Calculations on Ni2GeSi (space group P21/m) (-2.4% biaxial strain in the (001) plane) with MACE-MPA-0 (machine-learned potential) yield a volume of 12.6 Å³ per atom.
With PET-MAD-S 1.6 (machine-learned potential), we obtain for tetragonal SrLaCuO4 (space group I4mm) (biaxial ε_∥ = -3%, (001) plane) a volume of 12.7 Å³ per atom.
With SevenNet-l3i5 (machine-learned potential), we obtain for tetragonal Pb2NbSnO6 (space group P4/mmm) a volume of 14.0 Å³ per atom.
With BLYP, we obtain for FeCo3PtNi3 (space group P-4m2) a volume of 12.1 Å³ per atom.